We ran DFT-PBEsol on the band of the symmetric C-H stretch of CH3 bonded to Si (3 modes per cell) at the reacting site before the step O-SiMe3* + Sn(NMe2)4 → O-Sn(NMe2)3* + SiMe3(NMe2) (earlier: SiMe3(NMe2) binds at O-H and loses NMe2 as HNMe2) on α-cristobalite SiO2(101) surface with 4.9 single silanol groups per nm² (cell area 1.6 nm²) and found that its average length of the stretching bonds is 1.104 Å.